First-principles data

- TlBe2F5 (space group C2/c, No. 15): DFT-r2SCAN slope of Eg versus pressure -104 meV/GPa, calculated band-gap deformation potential dE_g/d ln V 2.37 eV, calculated volume deformation potential of the minimum direct band gap 0.34 eV, bulk modulus B 22.7 GPa